First-principles data

Na2ZnSnS4 (space group I-42m)
functional: PET-OMat-S (machine-learned potential)
volume: 26 Å³/atom